DFT results

Q: What does PET-OMat-S+D3(BJ) (machine-learned potential) give for MgCd$_2$Hg$_2$Te$_5$ (space group R3m, No. 160)?
A: The lowest Γ-point phonon frequency excluding acoustic modes (imaginary reported as negative) is 13.89 cm-1.

Task: estimate the rVV10 result for Zr$_2$IClBr$_4$ (space group Pm, No. 6).
Answer: computed E$_g$ 0.00 eV

Task: estimate the M06-SX result for Li$_2$PbGeSe$_3$S (space group Cm, No. 8).
Answer: computed E$_g$ 2.77 eV

Q: What does r²SCAN+SOC give for YAu$_3$B$_2$ (space group P6/mmm, No. 191) (using the YIr$_3$B$_2$ cell parameters)?
A: The computed E$_g$ is 0.00 eV.

Q: What does HSE06 hybrid DFT give for Na$_3$In$_3$SeS$_5$ (space group P31m, No. 157) (remark: doubtful: it includes the strain energy of another functional's geometry)?
A: The E$_{mix}$ (ref. NaInSe$_2$ and NaInS$_2$, both P-3m1) is 4.434 meV/atom.

Task: estimate the BLYP result for Ag4Pt2GaGe (space group P-6m2).
Answer: density of states within about 0.2 eV of the Fermi energy 0.421 states/eV per atom

Q: What does SG4 give for LaCu$_2$In$_3$ (space group P6/mmm, No. 191)?
A: The computed E$_g$ is 0.00 eV.

Task: estimate the BLYP result for ordered Mg$_{0.25}$Zn$_{0.75}$Se (space group P3m1, No. 156).
Answer: average electron effective mass 0.10 m_0

Q: What does HSE06 hybrid DFT give for Hf3NbN4 (space group I4/mmm)?
A: The computed E$_g$ is 0.00 eV.

Q: What does optB88-vdW give for RuRhZnSn (space group F-43m, No. 216)?
A: The lowest Γ-point phonon frequency excluding acoustic modes (imaginary reported as negative) is 142.7 cm-1.

Q: What does DFT (PBEsol) give for BeGeP2 (space group I-42d)?
A: The shear modulus (VRH average) is 65.61 GPa, the Hill-averaged Young's modulus is 158.2 GPa, the second-order elastic constant C$_{11}$ is 153.8 GPa, the second-order elastic constant C$_{12}$ is 57.41 GPa, the second-order elastic constant C$_{13}$ is 56.47 GPa and the second-order elastic constant C$_{33}$ is 157.5 GPa.

Task: estimate the r2SCAN meta-GGA result for Au$_2$Pt (space group Immm, No. 71) (using the Rh$_2$Pt cell parameters).
Answer: mean NN distance 2.711 angstrom and mean Au-site bond distance (CN = 12) 2.721 angstrom

Q: What does DFT (PBEsol) give for Sc$_8$S$_5$O$_7$ (space group C2, No. 5) (remark: without LO-TO splitting)?
A: The ω$_{max}$(Γ) is 596 cm-1.

Task: estimate the r²SCAN+rVV10 result for Zn2SnPbSb4 (space group I-4).
Answer: density of states within about 0.4 eV of the Fermi energy 0.096 states/eV per atom

Task: estimate the DFT-LDA result for Zr$_2$V$_3$Cr (space group R-3m, No. 166) (remark: doubtful: it includes the strain energy of another functional's geometry).
Answer: E$_{form}$ 0.03 eV/atom

Q: What does HSE06 hybrid DFT give for In$_2$Ga$_4$AsP$_3$BiSb (space group C2, No. 5) (remark: doubtful)?
A: The computed E$_g$ is 0.27 eV.